Task: estimate the optB88-vdW result for a free-standing 2D crystal of HfS4Zr (uniaxially strained in-plane by +2%, normal to a shortest lattice vector).
Answer: electron affinity (EA) 5.5 eV

Task: estimate the DFT-r2SCAN result for a sheet of BiSbSe3 (remark: doubtful).
Answer: electron affinity (EA) 4.9 eV

Q: What does HSEsol give for a free-standing 2D crystal of MoSe4W (uniaxially strained in-plane by +2.25%, normal to a shortest lattice vector)?
A: The electron affinity (EA) is 3.9 eV.

Task: estimate the DFT-HSE06 result for a free-standing 2D crystal of Al2SeTe (remark: doubtful).
Answer: electron affinity (EA) 3.4 eV

Task: estimate the PW91 result for a sheet of Hf6S10TeSe (+2% biaxial strain in its plane).
Answer: electron affinity (EA) 5.1 eV

Task: estimate the DFT-PBE result for a free-standing 2D crystal of PtS2 (platinum disulphide) (in-plane strain: +1%, biaxial).
Answer: electron affinity (EA) 4.6 eV

Q: What does DFT-PBEsol give for a sheet of Sn3Ge5S4Se4 (+3% biaxial strain in its plane) (remark: doubtful)?
A: The electron affinity (EA) is 4.0 eV.

Q: What does DFT-PBEsol give for a free-standing 2D crystal of BiSbTe3 (in-plane strain: -0.5%, biaxial)?
A: The electron affinity (EA) is 4.3 eV.